Calculated properties

adsorbate-free Ir(111), surface Ir atom (bonded to 9 Ir, and to C of the adsorbate; 0.1 Å above the adsorbate-free surface's top heavy atom) beside the adsorbed product of the step SiMe3* → SiMe2* + Me* (earlier: SiMe3(NMe2) dissociates at its bond to NMe2), θ = 0.98 nm⁻²; PBEsol ΔSCF on r2SCAN+rVV10 geometries (remark: its lab check passed, but had no case like this; the product may have lower forms); E_B(Ir 4f7/2) (E_F = 0, calibrated to one experimental line): 60.51 eV; XPS chemical shift of Ir 4f7/2 from the substrate component: -0.29 eV